GaNb₆Ge (space group Pm3̄) | MS2 (remark: doubtful: it includes the strain energy of another functional's geometry) | ΔE_mix vs. Pm3̄n Nb₃Ge and Pm3̄n Nb₃Ga: -0.167 meV per atom